{"formula": "CrLaBaO₄", "sg": "I4mm", "xc": "r²SCAN+U", "max. atomic moment [μB]": 2.37, "μ_0M_s [T]": 0.00, "energy advantage of parallel spin alignment over the best alternative arrangement [meV per magnetic atom]": -69}